DFT results

revTPSS predicts that ilmenite-type MnTiO3 ((0001) in-plane biaxial strain of -4.5%) has a net moment of 0.0 μB/atom.